cubic Ta [Im3̄m], Siᵢ migration by DFT-r2SCAN (remark: not checked against measurements) => solution energy at the highest saddle (against bulk Si) 2.66 eV